Computed values

formula	method	remark	result
CdTe(001) with a ScGa2 overlayer	r2SCAN with HSE06 band edges	this method failed its lab check	Schottky barrier height for electrons 0.17 eV; Schottky barrier height for holes 1.07 eV
ScIn3 on β-Ga2O3(001)	r2SCAN with HSE06 band edges	this method failed its lab check	Schottky barrier height for electrons -0.04 eV; Schottky barrier height for holes 4.23 eV
a-Si0.9Mg0.1O1.9 on a GaN substrate	r2SCAN with hybrid band edges	a learned potential made the glass; this method failed a lab check: barrier for electrons	conduction-edge offset (Si0.9Mg0.1O1.9 minus GaN) 3.868 eV
c-BN(110) with a V4As3 overlayer	r2SCAN with HSE06 band edges	this method failed its lab check	Schottky barrier height for electrons 3.03 eV; Schottky barrier height for holes 2.76 eV